LiAgMn2TiSe6 (P312); MS1 (remark: doubtful: it includes the strain energy of another functional's geometry); mixing energy relative to Ag2Mn2TiSe6 and Li2Mn2TiSe6 in the P-31m structure -8.845 meV atom⁻¹